{"compound": "the gas-phase dissociative electron attachment e⁻ + NHF2 → NF2 + H⁻", "method": "PBE0-D3(BJ)//ωB97X-D3(BJ)", "remark": "not checked against measurements", "thermochemical onset at 0 K [eV]": 2.33}
{"compound": "gas-phase electron-impact dissociative ionization WH2F + e⁻ → H⁺ + WHF + 2e⁻", "method": "CCSD(T)//ωB97X-D3(BJ)", "remark": "not checked against measurements", "thermochemical onset at 0 K [eV]": 16.61}
{"compound": "gas-phase electron-impact dissociative ionization B(CF3)3 + e⁻ → B(CF3)2⁺ (rearranged) + CF3 + 2e⁻", "method": "PBE0-D3(BJ)//ωB97X-D3(BJ)", "remark": "not checked against measurements", "thermochemical onset at 0 K [eV]": 9.93}
{"compound": "the gas-phase dissociative electron attachment e⁻ + RhBr(CO)3 → Rh(CO)3 + Br⁻", "method": "CCSD(T)//ωB97X-D3(BJ)", "remark": "not checked against measurements", "thermochemical onset at 0 K [eV]": 0.00}